Computed values

crystal & system & method & remark & result \\
\hline
α-cristobalite SiO2(101) with 4.9 Cl per nm² & etch step (*O)3SiCl + HF(g) + H2O(g) → (*O)2SiClF + *OH + H2O(g) (HF breaking the Si-O back bond, with H2O as the proton's relay), 1.63 nm² cell & HSE06-D3(BJ)//r2SCAN+rVV10 & r2SCAN+rVV10 missed its lab check on barriers; a better way to the gas may need less & overall reaction barrier, taken as the greatest climb from any state to a later one on the energy profile including desorption 1.35 eV \\
inward transport of atomic fluorine at the silicon-terminated (112) facet of WSi₂ in its tetragonal form & the most weakly bound atom of an adsorbed layer of 4.8 F atoms/nm² (4 per cell), with the others left on the surface, from its most stable site up to 2.15 Å deep to that 2.15 to 4.3 Å deep & r2SCAN+rVV10 on rescaled rev-vdW-DF2 geometries & not checked against measurements; a host atom moved far off its site & overall barrier height excluding zero-point energy 3.11 eV \\
indiffusion of atomic oxygen at the aluminum/cobalt-terminated CoAl(110) surface & the most weakly bound atom of an adsorbed layer of 4.4 O atoms/nm² (3 per cell), with the others left on the surface, from its most stable site on the surface to that up to 2.15 Å deep & RPBE on rescaled rev-vdW-DF2 geometries & not checked against measurements; a lower route may have been missed; the saddle leads to a state with another adatom moved & overall barrier height excluding zero-point energy 2.36 eV \\
inward diffusion of C at the Ni-terminated δ-Ni2Si(100) surface & axes b < a < c, 1.9 C atoms/nm², from its most stable site up to 2.15 Å deep to that 2.15 to 4.3 Å deep & r2SCAN+rVV10 on rescaled rev-vdW-DF2 geometries & not checked against measurements; the saddle leads to a state with a displaced host atom & overall barrier height excluding zero-point energy 1.70 eV \\
hydroxylated β-Ga₂O₃(010) with 5.8 terminal and 5.8 bridging OH/nm² & reaction O-H* + Ga(acac)3 → O-Ga(acac)2* + Hacac (first ligand exchange), 1.37 nm² cell & r2SCAN+rVV10 & this method missed its lab check on barriers; the path ends above the lowest product, and the step's own rise may be far lower & energetic span of the reaction path, desorption included (largest rise from any state to a later one) 1.45 eV \\
ScF3(100) at its sixfold site & ligand transfer F* + HCl → Cl* + HF, which hands Cl to a top Sc atom (originally bonded to 6 F), 1.62 nm² cell & r2SCAN+rVV10 & this method missed its lab check on barriers; a barrierless path may exist; a higher saddle may lie on the way; a lower path may exist; a more strongly bound state lies off this path & effective barrier including desorption, defined as the largest rise from any state to a later state 1.28 eV \\
nitrogen diffusion from below toward the Ru(10-10) surface & the most weakly bound atom of an adsorbed layer of 10.1 N atoms/nm² (7 per cell), with the others left on the surface, from its most stable site up to 2.15 Å deep to that on the surface & r2SCAN+rVV10 on rescaled rev-vdW-DF2 geometries & not checked against measurements; metastable, as a structure with another adatom moved lies lower; the saddle leads to a state with another adatom moved & overall barrier height excluding zero-point energy 0.38 eV \\
inward diffusion of S at the W(100) surface & 1.2 S atoms/nm², from its most stable site on the surface to that 2.15 to 4.3 Å deep & r2SCAN+rVV10 on rescaled rev-vdW-DF2 geometries & not checked against measurements; the saddle leads to a state with a displaced host atom & overall barrier height excluding zero-point energy 6.93 eV \\
(100) LiF & ligand transfer F* + ZrCl4 → Cl* + ZrFCl3, which hands Cl to a top Li atom (originally bonded to 5 F), 1.18 nm² cell & ωB97M-V//r2SCAN+rVV10 & r2SCAN+rVV10 missed its lab check on barriers; a more strongly bound state lies off this path; no saddle was found & effective barrier including desorption, defined as the largest rise from any state to a later state 1.04 eV \\
outward migration of O at the C54-phase TiSi₂(131) surface with mixed Si/Ti termination & axes a < b < c, the most weakly bound atom of an adsorbed layer of 9.5 O atoms/nm² (7 per cell), with the others left on the surface, from its most stable site up to 2.15 Å deep to that on the surface & r2SCAN+rVV10 on rescaled rev-vdW-DF2 geometries & not checked against measurements & overall barrier height excluding zero-point energy 0.79 eV \\
clean GaP(110) surface & etch step *PH2 + *PH → *P + PH3(g) (PH3 forming from PH2 and a neighbouring PH; once the site has reacted with 3 HBr), 1.25 nm² cell & rev-vdW-DF2//r2SCAN+rVV10 & not checked against measurements; a better way to the gas may need less; the initial surface may have a lower form & overall reaction barrier, taken as the greatest climb from any state to a later one on the energy profile including desorption 1.90 eV \\
outward diffusion of O at the TiN(100) surface & 1.4 O atoms/nm², from its most stable site up to 2.15 Å deep to that on the surface & RPBE on rescaled rev-vdW-DF2 geometries & not checked against measurements; a host atom moved far off its site & overall barrier height excluding zero-point energy 0.00 eV \\